DFT results

Ca₂IrNiO₆ in I4/m
functional: DFT-r2SCAN
remark: doubtful: the cell isn't fully relaxed
heat of formation: -1.90 eV/atom

MnPt5 in Cmmm, +2% biaxial strain in the (010) plane
functional: DFT-PBEsol
net magnetization: 0.74 μB per atom

alpha-gallium fluoride
functional: DFT-PBEsol
C44: 65.35 GPa
longitudinal wave velocity of the polycrystalline aggregate: 4.692 km s⁻¹
transverse acoustic velocity vT in polycrystalline form: 3.182 km s⁻¹
Debye temperature ΘD from the average sound velocity: 454.0 K

NiPt₂Cu in Pmmm
functional: DFT-PBEsol
incompressibility: 240 GPa

Ag2SnSb2 in R-3m, on the lattice of Au2SnSb2
functional: DFT-PBEsol
mean density of states in a window of roughly ±0.2 eV centred on EF: 0.504 states/eV per atom

Cs₂BaZn₂Se₃S in Cm
functional: PBEsol+D3(BJ)
remark: doubtful
harmonic mean of the directional hole effective masses: 0.727 m₀

YTaGa in P4/nmm
functional: SevenNet-l3i5 (machine-learned potential)
lowest zone-centre optic mode frequency (negative when imaginary): 61.49 cm-1

La₂YO₃ in P-3m1
functional: DFT-r2SCAN
cell volume per atom: 16.0 Å³/atom

Hf₄CN₃ in P4/mmm
functional: LAK
mean density of states in a window of roughly ±0.2 eV centred on EF: 0.257 states/eV per atom

La₄AsPI₄ in C2/m
functional: rVV10
cell volume per atom: 36.3 Å³/atom

ZrPdP in P-62m
functional: vdW-DF-C09
mean density of states in a window of roughly ±0.2 eV centred on EF: 0.693 states/eV per atom

Ti₂W in C2/m
functional: DFT-PBEsol
cell volume per atom: 16.1 Å³/atom